First-principles data

Within ωB97M-V with measured sublimation enthalpies and rev-vdW-DF2's formation energy of the solid, the reaction 3 RhF6(g) + 17/4 Si2H6(g) → Rh3Si4(s) + 9/2 SiF4(g) + 51/4 H2(g) (remark: this method missed its lab check) is found to have a reaction enthalpy at 298 K of -62.07 eV.

Within DFT (r2SCAN), diffusion of the Si_Y-V_Y complex in C-type Y2O3 (path: the lowest for long-range travel, charge -2) (remark: a rival form or path lies close; not checked against measurements) is found to have an activation volume for migration (positive when the barrier increases with pressure) of -7.0 Å³, a strain derivative of the migration barrier for biaxial strain in the (001) plane (tensile positive), minimum over orientations of -17 meV/%, a highest slope of migration energy vs. tensile biaxial strain in the (001) plane among hop orientations of 195 meV/%, a minimum strain derivative of the migration barrier over orientations, uniaxial stress along [110] (tensile strain positive) of -47 meV/% and a highest change in migration barrier per unit tensile strain over all orientations, uniaxial stress along [110] of 189 meV/%.

Within CCSD(T)//ωB97X-D3(BJ), the gas-phase dissociative ionization e⁻ + AlH(NEtMe2) → AlH⁺ + NEtMe2 + 2 e⁻ (remark: not checked against measurements) is found to have a thermochemical threshold at 0 K of 9.05 eV.

Within PBE0-D3(BJ), the gas-phase reaction Ge(OEt)4 + NH3 → Ge(NH2)(OEt)3 + EtOH (remark: not checked against measurements; the barrier from the reactants' complex may be much higher) is found to have a ΔH‡ (298 K), one step, relative to separated reactants of 62.9 kJ mol⁻¹ and an Eyring activation entropy of one step at 298 K and 1 bar, with separated reactants as reference of -161 J/(mol K).

Within PBE0-D3(BJ), gaseous Si(NEt2)4 is found to have a Si-N bond distance, center to ligand of 1.724 Å, an intrinsic atomic orbital charge on the central Si of 1.47 e and a net atomic charge of the central silicon atom by Bader partitioning of 3.15 e.

The reaction N-H* + Hf(NMe2)4 → N-Hf(NMe2)3* + HNMe2 (Hf(NMe2)4 = tetrakis(dimethylamido)hafnium) at a full inhibitor layer of butyltrihydroxysilane (bound by Si(nBu)(OH)3 + NH2* → SiC4H11O3* + NH3; 3.4 per nm²), less one molecule per cell, on amorphous Si3N4 with 4.3 NH2 and 4.3 NH per 100 Å² of surface (supercell area of 1.16 nm²) was studied in r2SCAN+rVV10 (remark: an unconfirmed saddle; one patch of a glass that a learned potential made; the reference layer relaxed to a lower form; the slab has a lower form), where its shorter reacting H–N bond distance at the saddle point equals 1.03 Å, its longer of the two H-N distances involved in the reaction at the transition state equals 1.96 Å, its shorter reacting Hf–N bond distance at the saddle point equals 2.31 Å and its longer of the two Hf-N distances involved in the reaction at the transition state equals 3.26 Å.

the reaction of SiF2(OSiH3)2 with NH3 in water to give SiF2(NH2)(OSiH3) and SiH3(OH) (in pure water, 1 M undissociated molecules, continuum solvation only) was studied in PBE0-D3(BJ)/SMD//B3LYP-D4 (remark: checked against only a few measurements), where its Gibbs free energy change for the reaction at 25 °C equals 39.3 kJ mol⁻¹.

Within transition-state theory on rev-vdW-DF2//r2SCAN+rVV10, bis(ethylcyclopentadienyl)ruthenium adsorbed on a full inhibitor layer of (diethylamino)trimethylsilane (bound by SiMe3(NEt2) + H* → SiC3H9* + C4H11N; 0.7 per nm²) on methyl-functionalized amorphous SiO2 (model of SiOCH) with 2.8 Si-CH3/nm² and 1.4 OH/nm² (in-plane cell area 1.45 nm², pressure of the gas 10 Pa) (remark: not checked against measurements; one patch of a glass that a learned potential made; the slab may have a lower form; with estimated vibrations) is found to have a log10 of the fractional coverage of physisorbed or chemisorbed intact molecules in equilibrium with the gas at 250 °C, not counting reactions of -8.3.

Within DFT (r2SCAN), Mg_Al at the inversion domain boundary with the IDB* structure on the (10-10) plane in AlN in P6_3mc (q = -1) (remark: not checked against measurements) is found to have a segregation energy at the site closest to the fault plane (negative = bound) of -0.076 eV.

the reaction CoO(acac)* → Co(acac)* + O* on Co(0001) (acac: acetylacetonate) was studied in harmonic transition-state theory on optB88-vdW//rev-vdW-DF2 (remark: the same calculation in rev-vdW-DF2 missed its lab check on barriers; the saddle has no imaginary mode on a rigid slab), where its log₁₀ of the forward rate constant k_f (s⁻¹) at 200 °C equals 7.9, its log₁₀ of the forward rate constant k_f (s⁻¹) at 300 °C equals 8.7, its log₁₀ of the forward rate constant k_f (s⁻¹) at 400 °C equals 9.2 and its log10 of the reverse reaction rate per site in s⁻¹ at unit coverages and 300 °C equals 10.8.

Within DFT (PBEsol), S at the coincidence interface of Rh(111) with N-terminated TiN(111) (one solute atom per 1.00 nm², matched at 16:13 surface cells, rotated by 13.9°, TiN strained by -0.4% and -0.4%) (remark: not checked against measurements; an idealized interface, with no sites tried inside the TiN) is found to have an impurity segregation energy from substitutional solution in bulk rhodium, energetically most favourable site (negative if bound) of -0.96 eV.

Within r2SCAN with a full core hole, an O atom (of a hydroxyl; neighbours Zn at 2.02 Å (which has 4 O), In at 2.25 Å (5 O), In at 2.40 Å (5 O); H at 0.992 Å; 0.99 Å from the defect) at interstitial H (charge +1; as a hydroxyl; nearest metals Zn at 2.5 Å, In at 2.6 Å, Ga at 2.6 Å, In at 2.7 Å and In at 3.0 Å) in amorphous multicomponent oxide with In, Ga and Zn cations in a mole ratio of 4:1:1 (1 eV line broadening, absolute energy scale set by the measured peak of ZnO) (remark: such values missed their lab check; a learned potential made the glass) is found to have an E_onset (O K-edge, σ = 0.25 Mb) of 533.38 eV, an absorption-weighted mean photon energy ⟨E⟩ at the O K edge from 528 to 548 eV of 539.16 eV, a position of the 1st of 2 absorption peaks at the O K edge of 535.3 eV and an O K-edge photoabsorption peak location (no. 2 of 2) of 537.5 eV.

Within HSE06 on r2SCAN geometries, an O atom (bonded to 2 In, 1 Ga and 1 Zn; 2.88 Å from the defect) at interstitial H (charge -1; as H on metal; nearest metals Zn at 1.7 Å, In at 1.8 Å, In at 2.8 Å, Ga at 3.3 Å and Zn at 3.5 Å) in InGaZnO4 quenched into the amorphous state at 3 K ps⁻¹ (remark: such values missed their lab check; a learned potential made the glass; usually not the lowest form at this charge; the sign means little, as η is near 1) is found to have a nuclear quadrupole coupling constant C_Q of ¹⁷O of -2.63 MHz.

Within hybrid DFT (HSE06), the F–Al complex (F_O–Al_Hf) in ferroelectric orthorhombic HfO2 (most favourable atomic arrangement for each defect charge) (remark: not checked against measurements) is found to have a relaxation volume ΔV_rel of the 0 charge state of -1.6 Å³, a strain derivative of the formation energy in charge state 0 under tensile biaxial strain in the (001) plane of 34 meV/% and a slope of defect formation energy vs. axial tensile strain, uniaxial stress in the [100] direction, q = 0 of -30 meV/%.

Within PBE0-D3(BJ)//ωB97X-D3(BJ), the gas-phase dissociative electron attachment e⁻ + ScCl2(OMe) → ScCl(OMe)⁻ + Cl (remark: not checked against measurements) is found to have a thermochemical threshold at 0 K of 4.32 eV.

Within r2SCAN+rVV10, the 180° domain wall on (21-30) in wurtzite Al0.796Sc0.204N (an IDB* with a kink every 2½ cells, whose step moves those kinks, one random arrangement of 216 sites) (remark: not checked against measurements) is found to have a domain-wall energy of 230 mJ/m².

The reaction triazole → C2H3N3* (with its ring open; triazole = 1,2,4-triazole) on bare TiN(100) slab (in-plane cell area 1.16 nm², pressure of the gas 10 Pa) was studied in transition-state theory on r2SCAN+rVV10 (remark: this method missed its lab check on sticking probabilities; with estimated vibrations), where its log10 of the net rate per site in s⁻¹ at 150 °C, ignoring competing reactions equals -0.5, its log10 of the net rate per site in s⁻¹ at 250 °C, ignoring competing reactions equals -0.1, its log10 of the net rate per site in s⁻¹ at 350 °C, ignoring competing reactions equals 0.0 and its log10 of the net rate per site in s⁻¹ at 450 °C, ignoring competing reactions equals 0.0.

Within DFT (r2SCAN), Ga substituting for B at the (111) coherent twin boundary in BN in F-43m (rotational twin, charge state 0) (remark: not checked against measurements) is found to have a segregation energy at the site closest to the fault plane (negative = bound) of -0.153 eV, a segregation energy at the lowest-energy site near the fault (negative = bound) of -0.156 eV and a change in fault energy per 1% of sites, estimated for a dilute random solid solution of -4.5 mJ/m².

Within HSE06 on r2SCAN geometries, a Ga atom (neighbours O at 1.81, 1.87 and 1.92 Å; nearest metal Zn at 2.79 Å; 2.84 Å from the defect) with the most spin in its sphere at an O vacancy holding one H (charge 0; as H on metal; the missing O was bonded to 2 Ga and 1 Zn; nearest metals Zn at 1.8 Å, Ga at 1.9 Å, Zn at 2.5 Å, Ga at 2.8 Å and Ga at 3.3 Å) in amorphous Ga-Zn mixed oxide with a molar Ga-to-Zn ratio of 1:1 (remark: a learned potential made the glass; this form is never the stable one in HSE06) is found to have a s-channel spin population in the atom's projector augmented-wave sphere of 0.144 electrons, a p-orbital spin population in the atom's PAW sphere of 0.125 electrons and a d spin density integrated over the atom's PAW sphere of 0.006 electrons.

Within ωB97X-V, the transition state of the gas-phase silylation Ni(acac)2 + SiH4 → Ni(SiH3)(acac) + Hacac (triplet path; Hacac: acetylacetone (enol), acac: acetylacetonate) is found to have an incipient H–O bond distance of 1.16 Å and a MBO of the forming H–O bond of 0.46.

One H2O molecule in amorphous phase of Si4O5N2 (min.-energy site, 1 cell, d(center–nearest atom) = 2.3 Å in pristine glass, min. contact d(H···O) = 1.82 Å) was studied in r2SCAN on r2SCAN+rVV10 geometries (remark: not checked against measurements; a learned potential made the glass; for the intact gas, which may also react with the glass), where its dissolution energy (referenced to the free gas, negative if favorable) equals -0.43 eV.

outward diffusion of O at the Ru/Si-terminated CsCl-type RuSi(110) surface (1.4 O atoms/nm², from the lowest-energy site at a depth of 2.15–4.3 Å to the lowest-energy site within 2.15 Å below the surface) was studied in r2SCAN+rVV10 + harmonic transition-state theory on rescaled rev-vdW-DF2 geometries and vibrations (remark: not checked against measurements), where its log10 k (k in s⁻¹) at 200 °C equals 8.5, its log10 k (k in s⁻¹) at 300 °C equals 9.3 and its log10 k (k in s⁻¹) at 400 °C equals 9.9.

Within CCSD(T)//ωB97X-D3(BJ), the gas-phase dissociative ionization e⁻ + SiHCl3 → SiCl3⁺ + H + 2 e⁻ (remark: not checked against measurements) is found to have a thermochemical threshold at 0 K of 11.77 eV.

Within r2SCAN on HSE06 geometries, interstitial B in diamond cubic Si in Fd-3m (charge 0, spin 1/2, about Cs symmetry, nucleus: Si with 1 B at 2.02 Å and 3 Si at 2.35 to 2.38 Å, 2.02 Å from the atom with the most spin) (remark: this charge is never the stable one) is found to have a spin-up minus spin-down electron count in the atom's Voronoi cell of 0.008 electrons.

Within r2SCAN + Landauer transport, Cu at the symmetric tilt GB in hcp Ru with boundary plane (10-11) and tilt axis [1-210] (on Ru sites, solute coverage 7.6 atoms/nm²) (remark: this method missed its lab check on pure metals' clean boundaries; may not be converged) is found to have an additional specific resistance due to the solute of 0.125 fΩ m², an ASR (area-specific resistance) of 0.410 fΩ m², a ⟨R⟩, average electron reflection probability of 39.9 % and an area-normalised Landauer conductance, G/A of 0.9746 ×10¹⁵ S/m².

A F dopant on a N site in wurtzite GaN (most favourable atomic arrangement for each defect charge) was studied in hybrid DFT (HSE06) (remark: not checked against measurements), where its (+2/0) defect level above the top of the valence band equals 2.70 eV, its pressure coefficient of the (+2/0) transition level relative to the valence band maximum equals -3 meV/GPa and its ∂(E_CBM − ε(+2/0))/∂P equals 41 meV/GPa.

Within vdW-DF2, AsH3 adsorbed on W(110)-(2×1)-O with 0.5 ML O in threefold hollows (coverage 0.88 per nm², reacted: split into AsH2 (on W) and H (on W), 1 As-H bond opened) (remark: not checked against measurements; other products may be lower) is found to have a reactive adsorption energy from the gas (negative if exothermic) of -0.74 eV.

Within DFT (LDA), wurtzite AlN with Lu on 8.33% of the cation sites ((0001) film at +2% biaxial strain, one quasi-random Al44Lu4N48 cell) (remark: not checked against measurements) is found to have an open-circuit longitudinal sound velocity along the c axis of 8.86 km s⁻¹.

WF3⁺ formation from gas-phase WF3Cl (e⁻ + WF3Cl → WF3⁺ + Cl + 2e⁻) was studied in B2GP-PLYP-D3(BJ)//ωB97X-D3(BJ) (remark: not checked against measurements; a ground state's spin is unsure), where its thermochemical threshold at 0 K equals 12.32 eV.

the gas-phase reaction BHI2 → BI2 + H was studied in a collision-limit estimate on ωB97M(2)//PBE0-D3(BJ) with Lindemann falloff (remark: not checked against measurements), where its log10 of an upper bound on the rate constant in s⁻¹ at 300 °C, in 100 Pa of N2 equals -25.9.

Within ωB97M-V/SMD//B3LYP-D4 with no outer waters, aqueous [Mn(NH3)(H2O)5]³⁺ (octahedral, quintet) is found to have an intrinsic atomic orbital partial charge on manganese of 1.76 e, an intrinsic atomic orbital charge on the ammonia ligand of 0.39 e, a mean net charge per inner-sphere water molecule in the intrinsic atomic orbital basis of 0.17 e, an IAO charge on the most positive H of 0.464 e and a spin population at the Mn center of 3.94.

The reaction Si-O + NH3 → Si-NH2 + H-O of one molecule with one Si-O bond in OSG (SiCOH) with one methyl group per three Si atoms (modeled as Si30C10O55H30) (breaking one 1.62 Å bond, chosen for its low saddle-point energy, between an attacked Si with 4 O ligands and a leaving O linking 2 Si at an angle of 122°) was studied in r2SCAN+rVV10 (remark: barely checked against measurements; the glass is a bond-switching model; probably about 0.2 eV too low, to judge by coupled cluster on molecules; the starting state may be no true minimum), where its activation energy relative to the molecule's lowest-energy state next to the bond equals 1.14 eV.